Relaxed structures from a DFT study of these cases:
- an N vacancy with added H near the interface of Si3N4 on Si(001)
- an N vacancy near the interface of Si3N4 on Si(001)

They can include metastable forms and reference structures, such as a clean host or a free molecule. Learned potentials proposed many of the starting structures, and made any amorphous part.

A periodic cell (H19N71Si163, charge +1, net moment 1 μB), relaxed in HSE06:
253
Lattice="11.5491 0 0 0 11.5491 0 0.5542 0.4135 28.1478" pbc="T T T"
N 6.827 3.526 0.003
N 11.368 5.012 0.055
Si 6.549 8.946 0.059
N 6.531 10.635 0.102
H 0.055 5.983 0.213
N 4.016 3.953 0.424
N 4.147 0.242 0.552
Si 9.69 0.459 0.8
Si 9.904 4.546 0.968
Si 9.703 8.463 0.978
Si 2.464 3.487 1.127
Si 5.614 3.808 1.194
Si 2.543 11.539 1.235
Si 2.816 7.741 1.351
Si 5.632 11.425 1.401
Si 5.206 7.835 1.57
Si 9.957 2.368 2.217
Si 2.125 5.676 2.348
Si 9.769 6.38 2.371
Si 5.883 5.803 2.511
Si 9.627 10.208 2.484
Si 5.981 1.93 2.567
Si 2.175 9.66 2.588
Si 2.27 1.829 2.694
Si 5.719 9.695 2.93
Si 8.028 2.169 3.723
Si 0.187 6.06 3.704
Si 0.204 2.159 3.782
Si 7.875 6.05 3.777
Si 0.105 9.895 3.769
Si 3.969 5.777 3.894
Si 7.827 9.859 3.961
Si 4.146 1.94 4.056
Si 3.85 9.747 4.232
Si 0.195 4.114 5.114
Si 7.94 4.082 5.125
Si 0.182 7.934 5.143
Si 0.18 0.237 5.193
Si 7.904 0.281 5.231
Si 7.864 7.891 5.246
Si 4.06 3.933 5.311
Si 3.968 7.709 5.327
Si 4.021 0.135 5.503
Si 9.845 4.062 6.523
Si 9.829 0.194 6.599
Si 2.077 4.036 6.573
Si 6.036 4.036 6.574
Si 5.951 7.847 6.617
Si 2.038 7.854 6.621
Si 9.828 7.865 6.556
Si 2.027 0.211 6.695
Si 6.03 0.195 6.698
Si 9.84 2.156 7.927
Si 9.84 5.953 7.942
Si 9.841 9.782 7.944
Si 2.061 2.159 7.999
Si 6.004 2.153 7.998
Si 2.079 5.938 7.971
Si 5.995 5.935 7.976
Si 2.095 9.777 7.985
Si 6.006 9.768 7.997
Si 4.033 2.159 9.31
Si 7.944 2.154 9.331
Si 7.924 5.948 9.324
Si 4.036 5.962 9.302
Si 4.047 9.785 9.324
Si 7.941 9.755 9.349
Si 11.712 2.156 9.367
Si 0.189 5.936 9.35
Si 0.193 9.753 9.359
Si 4.049 0.196 10.622
Si 7.95 0.194 10.63
Si 11.749 0.178 10.644
Si 4.034 4.072 10.699
Si 7.93 4.064 10.734
Si 7.938 7.829 10.736
Si 4.054 7.854 10.714
Si 11.754 4.066 10.762
Si 0.214 7.825 10.754
Si 6 0.223 11.933
Si 2.13 0.209 11.986
Si 5.962 4.088 12.049
Si 9.854 11.693 12.017
Si 2.15 4.084 12.121
Si 9.845 4.067 12.125
Si 2.151 7.832 12.132
Si 9.849 7.768 12.136
Si 5.991 7.85 12.078
Si 5.957 2.122 13.319
Si 9.907 2.079 13.347
Si 6.015 9.872 13.292
Si 2.176 2.108 13.387
Si 9.819 9.751 13.368
Si 2.105 9.851 13.351
Si 5.963 5.947 13.516
Si 2.203 5.941 13.614
Si 9.881 5.896 13.644
Si 7.926 2.032 14.557
Si 4.083 10.005 14.591
Si 11.821 2.071 14.739
Si 7.892 9.751 14.708
Si 11.724 9.77 14.721
Si 4.09 2.118 14.769
Si 7.863 5.849 14.929
Si 4.134 5.932 15.047
Si 0.307 5.864 15.059
Si 4.131 8.191 15.976
Si 7.897 11.738 15.961
Si 7.995 3.753 16.108
Si 11.661 11.695 16.057
Si 4.012 0.242 16.157
Si 7.773 7.866 16.168
Si 11.839 7.951 16.237
Si 0.427 3.79 16.36
Si 4.102 3.735 16.485
H 9.645 9.817 17.165
Si 9.725 0.713 17.346
Si 9.744 8.319 17.31
Si 9.925 3.218 17.36
Si 2.328 8.61 17.385
Si 1.993 11.645 17.438
Si 6.043 11.689 17.38
Si 5.899 8.534 17.484
Si 6.252 3.183 17.612
Si 2.224 2.98 17.879
N 6.102 10.134 18.195
H 4.098 4.85 18.331
N 2.092 10.12 18.323
N 6.305 1.53 18.465
N 1.638 1.409 18.568
N 2.768 7.395 18.561
N 5.629 7.44 18.841
H 6.892 10.102 18.85
N 9.814 4.137 18.936
N 6.662 4.33 18.944
H 11.587 7.548 18.937
H 6.39 6.786 18.99
N 4.062 5.088 19.345
Si 4.133 6.871 19.407
Si 1.347 7.177 19.507
N 11.085 9.885 19.529
Si 9.92 11.174 19.468
N 1.164 5.48 19.564
Si 9.789 8.704 19.622
Si 8.225 4.095 19.684
Si 1.19 10.03 19.821
Si 2.424 4.296 19.9
Si 11.278 4.545 19.856
Si 0.743 1.35 20.049
Si 6.409 1.668 20.193
Si 5.441 4.288 20.2
N 8.722 10.081 20.153
N 10.649 0.905 20.322
H 10.017 1.69 20.426
N 0.569 3.078 20.503
N 7.809 2.616 20.616
N 1.613 8.562 20.603
N 5.124 2.71 20.726
H 4.006 10.433 20.743
H 6.239 8.79 20.841
N 1.51 11.442 20.863
N 9.265 7.759 21.013
N 8.327 5.056 21.124
N 3.829 7.095 21.113
N 5.864 0.481 21.45
N 10.884 5.121 21.445
N 2.943 4.363 21.627
N 5.62 5.201 21.616
Si 2.969 8.466 21.618
Si 8.363 9.211 21.622
H 6.37 5.873 21.672
N 6.615 9.169 21.71
N 3.869 10.158 21.725
Si 9.51 6.17 21.759
Si 11.238 3.494 22.005
Si 8.304 3.574 21.991
Si 4.865 1.761 22.145
Si 4.06 5.679 22.139
Si 2.546 11.454 22.245
N 3.152 1.527 22.286
N 9.789 2.751 22.34
Si 5.723 10.509 22.282
H 11.544 8.709 22.383
Si 2.471 3.086 22.738
H 11.012 11.581 22.812
N 0.806 2.968 23.141
N 11.307 7.992 23.054
N 2.455 8.226 23.145
N 8.953 9.536 23.246
N 9.241 6.452 23.465
N 8.005 3.79 23.691
N 8.212 0.927 23.834
N 5.415 1.994 23.786
N 4.135 5.946 23.845
N 2.117 10.866 23.849
N 10.885 11.522 23.82
Si 9.113 2.393 23.877
Si 1.144 7.483 23.874
Si 9.821 8.093 23.852
N 1.377 5.825 23.979
N 6.031 10.79 23.971
Si 9.223 11.071 24.186
N 3.071 3.517 24.26
H 0.56 5.328 24.31
H 4.385 7.91 24.326
Si 6.579 0.864 24.429
Si 8.359 5.315 24.488
Si 2.659 9.287 24.456
Si 2.783 5.18 24.706
N 4.303 8.834 24.734
Si 11.983 2.748 24.797
Si 0.781 11.559 24.795
N 6.99 6.271 24.853
N 10.282 2.521 25.037
Si 4.431 2.782 25.023
Si 5.427 5.647 24.952
N 1.391 8.419 25.342
Si 5.58 9.76 25.317
N 1.279 1.503 25.527
N 10.093 8.409 25.563
N 5.181 4.143 25.72
N 11.947 4.115 25.82
N 8.785 10.829 25.85
N 9.093 4.875 26.002
N 6.564 0.999 26.16
Si 10.312 3.739 26.216
N 11.898 10.711 26.154
N 3.903 1.738 26.284
N 6.966 8.828 26.265
Si 11.645 9.038 26.277
N 2.782 5.316 26.433
Si 6.726 7.057 26.41
Si 8.802 9.22 26.362
N 5.138 6.519 26.502
N 4.732 10.599 26.502
Si 2.29 1.725 26.942
Si 5.022 0.65 26.987
Si 4.41 5.055 27.025
H 4.083 10.037 27.034
Si 7.988 11.936 27.029
Si 1.387 4.57 27.123
H 10.307 3.256 27.599
N 7.75 6.571 27.65
Si 8.555 5.074 27.671
Si 11.984 11.082 27.838
N 9.024 1.327 27.884
N 2.038 3.193 27.916
H 8.325 7.307 28.047
N 11.582 9.256 28.029
N 2.024 11.895 27.994
H 7.73 2.976 28.117
H 3.002 8.343 28.065
N 8.823 8.986 28.063

A periodic cell (H19N71Si163), relaxed in HSE06:
253
Lattice="11.5491 0 0 0 11.5491 0 0.5542 0.4135 28.1478" pbc="T T T"
N 6.845 3.524 0.017
Si 6.564 8.942 0.043
N 11.385 5.015 0.072
N 6.555 10.63 0.121
H 0.056 5.992 0.217
N 4.028 3.959 0.436
N 4.159 0.237 0.566
Si 9.706 0.461 0.801
Si 9.914 4.544 0.964
Si 9.72 8.469 0.966
Si 2.474 3.486 1.126
Si 5.624 3.804 1.196
Si 2.551 11.537 1.234
Si 2.822 7.734 1.345
Si 5.643 11.414 1.408
Si 5.215 7.831 1.558
Si 9.963 2.367 2.218
Si 2.126 5.669 2.342
Si 9.774 6.379 2.365
Si 5.886 5.801 2.508
Si 9.634 10.204 2.481
Si 5.985 1.922 2.568
Si 2.175 9.652 2.581
Si 2.271 1.825 2.692
Si 5.718 9.681 2.931
Si 8.031 2.16 3.723
Si 0.186 6.049 3.7
Si 0.204 2.147 3.785
Si 7.878 6.043 3.769
Si 0.106 9.882 3.768
Si 3.967 5.767 3.887
Si 7.829 9.846 3.954
Si 4.145 1.93 4.054
Si 3.845 9.735 4.227
Si 0.188 4.103 5.114
Si 7.934 4.073 5.12
Si 0.176 7.92 5.14
Si 0.172 0.222 5.195
Si 7.898 0.267 5.227
Si 7.858 7.88 5.24
Si 4.051 3.924 5.305
Si 3.955 7.695 5.318
Si 4.01 0.123 5.498
Si 9.834 4.048 6.521
Si 9.816 0.172 6.601
Si 2.068 4.023 6.571
Si 6.025 4.022 6.565
Si 2.029 7.837 6.617
Si 5.937 7.829 6.602
Si 9.819 7.847 6.55
Si 2.018 0.195 6.695
Si 6.019 0.179 6.689
Si 9.822 2.139 7.922
Si 9.823 5.938 7.939
Si 9.819 9.755 7.947
Si 2.046 2.144 7.997
Si 5.986 2.137 7.987
Si 2.063 5.923 7.969
Si 5.976 5.921 7.964
Si 5.983 9.746 7.98
Si 2.078 9.757 7.982
Si 4.019 2.14 9.306
Si 7.92 2.133 9.323
Si 4.021 5.944 9.298
Si 7.898 5.929 9.315
Si 11.719 5.919 9.347
Si 7.904 9.717 9.339
Si 4.031 9.762 9.316
Si 11.694 2.137 9.361
Si 11.725 9.731 9.357
Si 4.032 0.171 10.611
Si 7.917 0.159 10.601
Si 11.727 0.157 10.637
Si 7.897 4.048 10.721
Si 4.014 4.054 10.694
Si 4.031 7.834 10.713
Si 7.887 7.796 10.743
Si 11.726 4.047 10.755
Si 11.735 7.804 10.757
Si 5.983 0.187 11.919
Si 2.113 0.184 11.971
Si 9.812 11.659 11.985
Si 2.125 4.058 12.108
Si 5.937 4.058 12.053
Si 9.808 4.053 12.107
Si 2.13 7.812 12.131
Si 5.941 7.806 12.113
Si 9.805 7.758 12.121
Si 9.843 2.046 13.294
Si 5.941 2.083 13.304
Si 2.078 9.833 13.345
Si 5.995 9.847 13.296
Si 2.162 2.079 13.368
Si 9.787 9.736 13.361
Si 2.159 5.91 13.609
Si 5.91 5.887 13.571
Si 9.822 5.894 13.617
Si 7.896 2.022 14.562
Si 11.757 2.032 14.641
Si 4.058 9.971 14.585
Si 4.083 2.117 14.749
Si 7.871 9.745 14.718
Si 11.694 9.751 14.712
Si 7.832 5.836 14.949
Si 11.79 5.88 15.007
Si 4.052 5.872 15.113
Si 4.114 8.17 15.995
Si 7.878 11.735 15.976
Si 11.631 11.696 16.016
Si 7.943 3.74 16.124
Si 4.016 11.777 16.13
Si 11.85 3.777 16.187
Si 7.762 7.866 16.179
Si 11.825 7.943 16.24
Si 4.062 3.71 16.491
H 9.641 9.807 17.148
Si 9.718 0.719 17.339
Si 9.741 8.312 17.322
Si 9.897 3.234 17.355
Si 2.321 8.609 17.4
Si 1.975 11.689 17.379
Si 6.024 11.701 17.403
Si 5.886 8.521 17.503
Si 6.205 3.228 17.652
Si 2.002 3.197 17.772
N 6.08 10.133 18.203
N 2.082 10.161 18.27
N 1.619 1.511 18.424
N 6.249 1.559 18.478
N 2.769 7.408 18.562
N 5.632 7.396 18.815
N 9.868 4.172 18.91
H 6.36 6.689 18.86
H 6.861 10.098 18.867
N 6.701 4.349 18.954
H 11.607 7.519 18.998
N 4.099 5.053 19.382
Si 4.132 6.767 19.373
N 11.115 9.888 19.514
Si 9.951 11.175 19.455
Si 1.388 7.173 19.562
Si 9.824 8.707 19.632
Si 8.274 4.104 19.664
N 1.251 5.49 19.666
Si 1.224 10.07 19.796
Si 2.588 4.26 19.901
Si 11.361 4.558 19.87
Si 0.804 1.416 19.976
H 2.986 2.818 20.016
Si 6.446 1.712 20.214
Si 5.448 4.371 20.218
N 8.756 10.088 20.155
N 10.711 0.912 20.254
H 10.078 1.698 20.356
N 0.528 3.074 20.503
N 7.899 2.598 20.572
N 1.652 8.623 20.594
H 4.049 10.467 20.744
N 5.25 2.785 20.82
N 1.586 11.51 20.791
H 6.236 8.77 20.877
N 9.289 7.765 21.019
N 8.361 5.048 21.113
N 3.863 7.139 21.094
N 5.901 0.514 21.47
N 10.901 5.118 21.461
Si 3.011 8.497 21.599
Si 8.38 9.219 21.619
N 2.957 4.468 21.738
N 5.677 5.265 21.665
H 6.387 5.98 21.694
N 6.634 9.191 21.717
N 3.901 10.2 21.726
Si 9.537 6.162 21.756
Si 11.258 3.482 21.999
Si 8.344 3.564 21.969
Si 4.09 5.731 22.147
Si 4.912 1.808 22.175
Si 2.583 11.514 22.215
N 3.201 1.572 22.32
N 9.814 2.726 22.347
Si 5.745 10.539 22.283
H 11.56 8.711 22.358
Si 2.511 3.151 22.753
H 11.015 11.617 22.811
N 11.327 8.013 23.049
N 0.836 2.982 23.144
N 2.476 8.251 23.126
N 8.966 9.548 23.249
N 9.255 6.463 23.464
N 8.036 3.799 23.678
N 5.443 2.018 23.827
Si 9.838 8.102 23.84
N 2.126 10.899 23.82
N 10.896 11.535 23.818
N 8.228 0.94 23.858
Si 9.137 2.404 23.88
N 4.157 5.994 23.878
Si 1.169 7.508 23.861
N 1.386 5.86 24.024
N 6.051 10.809 23.982
Si 9.237 11.082 24.189
N 3.072 3.537 24.315
H 0.566 5.364 24.344
H 4.383 7.922 24.341
Si 6.596 0.88 24.448
Si 2.673 9.321 24.425
Si 8.375 5.321 24.478
Si 2.805 5.213 24.716
N 4.311 8.857 24.732
Si 12.015 2.771 24.792
Si 0.797 11.58 24.781
N 7.013 6.278 24.872
N 10.31 2.53 25.04
Si 4.444 2.806 25.046
Si 5.443 5.666 24.963
N 1.414 8.457 25.325
Si 5.591 9.774 25.314
N 1.294 1.517 25.534
N 10.114 8.416 25.557
N 5.202 4.164 25.745
N 11.964 4.128 25.833
N 8.807 10.836 25.86
N 9.106 4.875 26.003
N 11.909 10.732 26.145
N 6.582 1.001 26.184
Si 10.332 3.743 26.216
N 3.922 1.75 26.307
N 6.986 8.835 26.275
Si 11.665 9.057 26.259
Si 6.751 7.061 26.421
Si 8.825 9.224 26.357
N 2.799 5.345 26.457
N 5.162 6.539 26.53
N 4.76 10.602 26.519
Si 2.304 1.736 26.941
Si 5.037 0.656 26.998
Si 4.426 5.077 27.038
H 4.077 10.047 27.014
Si 8.004 11.935 27.038
Si 1.407 4.584 27.127
H 10.321 3.262 27.601
Si 8.569 5.071 27.667
N 7.771 6.572 27.667
Si 11.998 11.092 27.827
N 9.033 1.331 27.899
N 2.049 3.201 27.922
N 11.598 9.268 28.019
N 2.036 11.902 27.995
H 7.746 2.974 28.124
H 8.36 7.303 28.053
H 3.002 8.332 28.061
N 8.841 8.985 28.06

A periodic cell (H18N71Si163, charge -1), relaxed in r2SCAN:
252
Lattice="11.5491 0 0 0 11.5491 0 0.5542 0.4135 28.1478" pbc="T T T"
N 11.358 5.041 0.026
Si 6.561 8.962 0.073
N 6.542 10.651 0.097
H 0.088 5.991 0.242
N 4.009 3.954 0.408
N 4.151 0.248 0.54
Si 9.695 0.474 0.795
Si 9.903 4.563 0.963
Si 9.711 8.467 0.982
Si 2.452 3.497 1.121
Si 5.607 3.813 1.189
Si 2.543 11.546 1.23
Si 2.812 7.751 1.324
Si 5.635 11.438 1.399
Si 5.202 7.838 1.549
Si 9.961 2.384 2.215
Si 2.123 5.69 2.342
Si 9.768 6.391 2.37
Si 5.881 5.809 2.505
Si 9.629 10.219 2.478
Si 5.979 1.941 2.565
Si 2.165 9.662 2.572
Si 2.262 1.837 2.683
Si 5.719 9.695 2.917
Si 8.027 2.175 3.717
Si 0.184 6.061 3.704
Si 0.2 2.157 3.783
Si 7.872 6.051 3.771
Si 0.103 9.893 3.767
Si 3.966 5.782 3.89
Si 7.827 9.857 3.95
Si 4.137 1.945 4.045
Si 3.846 9.739 4.217
Si 0.197 4.112 5.117
Si 7.94 4.083 5.128
Si 0.177 0.231 5.199
Si 7.901 0.28 5.227
Si 0.182 7.932 5.152
Si 7.862 7.893 5.247
Si 4.056 3.935 5.31
Si 3.96 7.709 5.335
Si 4.014 0.131 5.487
Si 9.847 4.056 6.526
Si 9.822 0.183 6.603
Si 2.077 4.027 6.581
Si 6.032 4.035 6.575
Si 2.033 7.842 6.635
Si 5.946 7.844 6.62
Si 9.824 7.858 6.56
Si 2.028 0.195 6.696
Si 6.02 0.192 6.689
Si 9.84 2.147 7.926
Si 9.837 5.947 7.944
Si 9.828 9.773 7.948
Si 2.07 2.144 7.999
Si 5.999 2.146 7.993
Si 2.081 5.926 7.981
Si 5.99 5.931 7.977
Si 2.092 9.766 7.992
Si 5.996 9.766 7.992
Si 4.036 2.143 9.319
Si 7.942 2.144 9.33
Si 4.036 5.945 9.315
Si 7.918 5.94 9.329
Si 4.043 9.767 9.335
Si 11.718 2.141 9.368
Si 0.187 5.926 9.355
Si 0.185 9.743 9.364
Si 7.923 9.741 9.356
Si 4.052 0.179 10.633
Si 7.95 0.183 10.635
Si 11.753 0.166 10.654
Si 4.036 4.053 10.714
Si 7.926 4.052 10.74
Si 4.048 7.835 10.733
Si 11.754 4.052 10.764
Si 7.914 7.811 10.76
Si 11.757 7.816 10.762
Si 6.004 0.198 11.937
Si 2.134 0.194 11.996
Si 9.855 11.688 12.021
Si 2.146 4.065 12.127
Si 5.964 4.06 12.062
Si 9.843 4.06 12.121
Si 2.142 7.815 12.144
Si 5.967 7.808 12.119
Si 9.838 7.763 12.133
Si 5.964 2.095 13.326
Si 6.021 9.847 13.296
Si 2.184 2.093 13.399
Si 9.912 2.078 13.351
Si 9.823 9.745 13.368
Si 2.105 9.835 13.361
Si 2.179 5.922 13.63
Si 5.94 5.889 13.568
Si 9.871 5.897 13.633
Si 7.933 2.024 14.569
Si 4.09 9.973 14.596
Si 7.899 9.741 14.71
Si 11.728 9.77 14.736
Si 4.099 2.114 14.782
Si 11.824 2.071 14.75
Si 7.865 5.841 14.942
Si 4.083 5.889 15.123
Si 11.829 5.878 15.067
Si 4.14 8.175 16.007
Si 7.901 11.724 15.964
Si 8 3.755 16.112
Si 11.661 11.695 16.07
Si 4.024 11.771 16.148
Si 7.772 7.864 16.175
Si 11.844 7.955 16.255
Si 0.402 3.809 16.357
Si 4.133 3.715 16.522
H 9.618 9.8 17.211
Si 9.717 0.72 17.35
Si 9.74 8.302 17.318
Si 9.925 3.218 17.371
Si 2.338 8.624 17.396
Si 2.009 11.652 17.425
Si 6.048 11.693 17.381
Si 5.912 8.533 17.508
Si 6.262 3.229 17.615
Si 2.197 3.072 17.903
N 6.087 10.143 18.222
N 2.103 10.143 18.336
N 6.301 1.552 18.448
N 1.7 1.453 18.544
N 2.782 7.421 18.575
N 9.841 4.159 18.939
N 6.698 4.356 18.942
H 6.391 6.722 18.908
N 5.666 7.434 18.857
H 6.873 10.11 18.885
H 11.572 7.535 18.998
N 4.1 5.101 19.363
Si 4.156 6.812 19.375
Si 1.363 7.19 19.516
N 11.091 9.881 19.534
Si 9.919 11.166 19.454
N 1.206 5.493 19.568
Si 9.801 8.691 19.624
Si 8.249 4.11 19.681
Si 1.196 10.04 19.828
Si 2.561 4.391 19.853
Si 11.326 4.551 19.862
Si 0.762 1.375 20.026
Si 6.414 1.688 20.176
Si 5.427 4.338 20.165
N 8.723 10.078 20.153
N 10.664 0.903 20.287
H 10.037 1.7 20.342
N 0.532 3.062 20.501
N 7.827 2.613 20.604
N 1.622 8.579 20.614
N 5.135 2.735 20.704
H 4.015 10.445 20.727
H 6.227 8.761 20.851
N 1.517 11.464 20.851
N 9.272 7.755 21.02
N 8.348 5.056 21.131
N 3.872 7.121 21.107
N 5.872 0.496 21.436
N 10.912 5.13 21.451
N 2.941 4.382 21.635
N 5.662 5.176 21.649
Si 2.996 8.47 21.608
Si 8.359 9.206 21.616
H 6.389 5.877 21.698
N 6.61 9.165 21.71
N 3.877 10.177 21.714
Si 9.53 6.164 21.758
Si 11.234 3.483 21.994
Si 8.295 3.571 21.987
Si 4.872 1.789 22.119
Si 4.089 5.69 22.116
Si 2.556 11.475 22.233
N 3.159 1.546 22.276
N 9.784 2.752 22.346
Si 5.726 10.522 22.264
H 11.542 8.732 22.369
Si 2.469 3.106 22.724
H 11.018 11.583 22.796
N 0.804 2.963 23.135
N 11.313 8.022 23.051
N 2.466 8.241 23.136
N 8.946 9.536 23.246
N 9.264 6.447 23.469
N 7.996 3.791 23.694
N 8.212 0.93 23.822
N 5.418 2.011 23.771
N 4.138 5.963 23.836
N 2.129 10.878 23.843
N 10.891 11.516 23.806
Si 9.109 2.399 23.876
Si 1.153 7.501 23.858
Si 9.827 8.096 23.851
N 1.373 5.842 23.96
N 6.031 10.805 23.958
Si 9.225 11.075 24.175
N 3.066 3.531 24.255
H 0.545 5.342 24.257
H 4.401 7.912 24.304
Si 6.577 0.878 24.414
Si 2.674 9.294 24.449
Si 8.36 5.318 24.482
Si 2.782 5.198 24.686
N 4.318 8.832 24.725
Si 11.978 2.751 24.788
N 6.995 6.286 24.837
Si 0.787 11.562 24.786
Si 5.433 5.657 24.936
N 10.277 2.51 25.042
Si 4.432 2.799 25.007
N 1.406 8.425 25.338
Si 5.588 9.768 25.302
N 1.278 1.51 25.518
N 10.101 8.409 25.563
N 5.192 4.153 25.71
N 11.941 4.123 25.805
N 8.797 10.838 25.844
N 9.09 4.872 25.998
N 6.569 1.013 26.149
N 11.901 10.715 26.146
Si 10.311 3.737 26.212
N 6.975 8.839 26.243
N 3.905 1.753 26.271
Si 11.658 9.038 26.278
N 2.782 5.333 26.416
Si 6.73 7.072 26.397
Si 8.807 9.226 26.357
N 5.143 6.532 26.496
N 4.734 10.612 26.483
Si 2.29 1.738 26.93
Si 7.995 0.4 27.018
Si 5.023 0.665 26.976
Si 4.412 5.068 27.013
H 4.1 10.044 27.031
Si 1.383 4.589 27.104
H 10.327 3.272 27.597
N 7.759 6.581 27.632
Si 8.555 5.081 27.668
Si 11.991 11.091 27.833
N 9.034 1.347 27.867
N 2.028 3.206 27.897
H 8.327 7.314 28.048
H 2.993 8.353 28.036
N 11.594 9.255 28.029
N 2.033 11.903 27.977
H 7.72 2.985 28.102
N 7.37 3.949 28.135
N 8.831 8.999 28.06
